Formula, Space group, Case, Method, Remark, Result
ZnO, -, "magnesium–silicon complex (Mg_Zn–Si_Zn), charge +2, Cs symmetry, local vibrational mode: the 3rd highest of 9 found about its light atoms", DFT (r2SCAN), "its lab check passed, but had no case like this; further local modes may be missing", Δω_harm (²⁸Si→³⁰Si at defect Si) -12.2 cm^-1; ¹⁶O → ¹⁸O isotope shift of the harmonic frequency for an O atom 1.67 Å from the defect Si atom -13.2 cm^-1
InP, -, "carbon–silicon complex (C_P–Si_In), charge 0, C3v symmetry, local vibrational mode: the 3rd highest of 6 found about its light atoms, 2-fold degenerate", DFT (r2SCAN), further local modes may be missing, change in harmonic wavenumber when the defect's carbon-12 atom is replaced by carbon-13 -0.7 cm^-1; Δω_harm (²⁸Si→³⁰Si at defect Si) -6.1 cm^-1
polar orthorhombic HfO2, Pca21, "carbon–hydrogen complex (C_O–H_i), charge +1, at a 3-fold site of O, C1 symmetry, local vibrational mode: the 2nd highest of 4, a bend or wag of H across its bond to C", DFT (r2SCAN), -, change in harmonic wavenumber upon deuteration at the defect's H site -318.9 cm^-1; harmonic H/D frequency ratio with the defect's H replaced by D 1.346; change in harmonic wavenumber when the defect's carbon-12 atom is replaced by carbon-13 -2.4 cm^-1; ¹⁶O → ¹⁸O isotope shift of the harmonic frequency for an O atom 1.57 Å from the defect C atom -2.8 cm^-1
GaN, -, "phosphorus–nitrogen complex (P_N–N_i), charge 0, Cs symmetry, local vibrational mode: the 3rd highest of 4, shared by the defect's N and P, in a phonon gap", DFT (r2SCAN), "its lab check passed, but had no case like this", change in harmonic vibrational frequency on ¹⁵N labelling of the ¹⁴N atom of the defect -5.9 cm^-1
C-type Sc2O3, -, "aluminum–hydrogen complex (Al_Sc–H_i), charge +1, C1 symmetry, local vibrational mode: the 2nd highest of 3, a bend or wag of H across its bond to O", DFT (r2SCAN), -, change in harmonic wavenumber upon deuteration at the defect's H site -285.1 cm^-1; harmonic H/D frequency ratio with the defect's H replaced by D 1.364
2H-MoS2, -, "selenium–hydrogen complex (Se_S–H_i), 2H polytype, at the measured lattice, charge 0, C1 symmetry, local vibrational mode: the 2nd highest of 3, a bend or wag of H across its bond to S", DFT (r2SCAN), -, isotopic shift of the harmonic frequency on replacing ³²S with ³⁴S at one site 1.40 Å from the H atom of the defect -0.8 cm^-1
AlAs, -, "oxygen–oxygen complex (O_As–O_As), charge +2, C2v symmetry, local vibrational mode: the 8th highest of 10 found about its light atoms, in a phonon gap", DFT (r2SCAN), "its lab check passed, but had no case like this; further local modes may be missing", harmonic isotopic frequency shift on replacing ¹⁶O with ¹⁸O at both O sites of the defect -1.8 cm^-1
Ge, -, "carbon–sulfur complex (C_Ge–S_Ge), at the measured lattice, charge 0, C3v symmetry, local vibrational mode: the highest of 2, 2-fold degenerate", DFT (r2SCAN), -, change in harmonic wavenumber when the defect's carbon-12 atom is replaced by carbon-13 -24.8 cm^-1
A-La2O3, -, "silicon–hydrogen complex (Si_La–H_i), charge +2, C1 but nearly Cs symmetry, local vibrational mode: the 2nd highest of 7", DFT (r2SCAN), "its lab check passed, but had no case like this; may depend on the cell's size and k-points", change in harmonic wavenumber upon deuteration at the defect's H site -2.2 cm^-1; harmonic H/D frequency ratio with the defect's H replaced by D 1.003; Δω_harm (²⁸Si→³⁰Si at defect Si) -13.2 cm^-1
cubic Y2O3, Ia-3, "Ge on Y's site next to Si on Y's site, charge +2, C1 symmetry, local vibrational mode: the 3rd highest of 4 found about its light atoms", DFT (r2SCAN), "its lab check passed, but had no case like this", Δω_harm (²⁸Si→³⁰Si at defect Si) -10.6 cm^-1; ¹⁶O → ¹⁸O isotope shift of the harmonic frequency for an O atom 1.69 Å from the defect Si atom -15.9 cm^-1
zinc-blende GaAs, F-43m, "C on As's site next to interstitial Li, charge 0, C3v symmetry, local vibrational mode: the 3rd highest of 4, 2-fold degenerate", DFT (r2SCAN), -, harmonic isotope shift for ⁷Li → ⁶Li substitution at the defect Li site 29.1 cm^-1
zinc-blende ZnS, F-43m, "vacancy of S next to interstitial H, charge +1, C2v symmetry, local vibrational mode: the 3rd highest of 3, a bend or wag of H across its bonds to Zn and Zn", DFT (r2SCAN), -, change in harmonic wavenumber upon deuteration at the defect's H site -177.4 cm^-1; harmonic H/D frequency ratio with the defect's H replaced by D 1.395
4H-SiC, -, "carbon–gallium complex (C_Si–Ga_Si), 4H polytype, charge 0, Cs symmetry, local vibrational mode: the 3rd highest of 3, mostly of atoms other than the defect's C, in a phonon gap", DFT (r2SCAN), "its lab check passed, but had no case like this", change in harmonic wavenumber when the defect's carbon-12 atom is replaced by carbon-13 -1.0 cm^-1; harmonic isotope shift ν(¹³C) − ν(¹²C) for one C neighbor 1.69 Å from the defect's C -11.0 cm^-1
ZnSe, -, "interstitial hydrogen atom (H_i), charge -1, C2v symmetry, local vibrational mode: the 3rd highest of 3, a bend or wag of H across its bonds to Zn and Zn", DFT (r2SCAN), the structure may be metastable in r2SCAN, change in harmonic wavenumber upon deuteration at the defect's H site -216.7 cm^-1; harmonic H/D frequency ratio with the defect's H replaced by D 1.405
2H-WS2, P63/mmc, "N on S's site next to a vacancy of S, 2H polytype, at the measured lattice, charge -1, C1 symmetry, local vibrational mode: the 2nd highest of 4", DFT (r2SCAN), -, change in harmonic vibrational frequency on ¹⁵N labelling of the ¹⁴N atom of the defect -19.5 cm^-1
cubic BN, -, "interstitial hydrogen atom (H_i), charge 0, C3v symmetry, local vibrational mode: the only one, mainly a stretch of N-H", DFT (r2SCAN), "rough, as the stretch pulls hard on its neighbours", change in harmonic wavenumber upon deuteration at the defect's H site -759.2 cm^-1; harmonic H/D frequency ratio with the defect's H replaced by D 1.383; harmonic wavenumber shift Δν for ¹⁵N-for-¹⁴N substitution at one nitrogen atom 1.06 Å from the defect's hydrogen -2.4 cm^-1